compound & space group & method & remark & result & observed \\
\hline
GaHg3La4 & R-3m, no. 166 & vdW-DF3-opt2 & - & mean density of states in a window of roughly ±0.2 eV centred on EF 1.389 states/eV per atom & - \\
CuGa3Sc2 & P3m1, no. 156 & HSE06 hybrid DFT & - & mean density of states in a window of roughly ±0.2 eV centred on EF 0.167 states/eV per atom & - \\
BrISr & Pnma, no. 62 & r2SCAN meta-GGA & - & volume 33.9 Å³/atom & - \\
CaLaSi4 & I-4m2, no. 119 & DFT (PBEsol) & - & phonon contribution to the basal-plane electrical resistivity at 300 K 24.35 μΩ cm; phonon resistivity ρph parallel to c at T = 300 K 69.08 μΩ cm; electron-phonon coupling strength λ 0.485; electron mean free path at 300 K 6.475 nm & - \\
GeHfPd & F-43m, no. 216 & r2SCAN meta-GGA & - & ΔHf -0.80 eV atom⁻¹ & - \\
SiZr2TiO8 & Cmm2 & MACE-MPA-0 (machine-learned potential) & without LO-TO splitting & maximum zone-center phonon frequency (no LO-TO splitting) 787 cm-1 & - \\
anatase-type O2Zr & - & HSE06 hybrid DFT & - & calculated energy gap 5.58 eV & O2Zr (phase not stated): band gap = 5.8 eV (indirect) \\
CaInLaZn & F-43m, no. 216 & DFT (PBEsol) & without LO-TO splitting & maximum zone-center phonon frequency (no LO-TO splitting) 166 cm-1 & - \\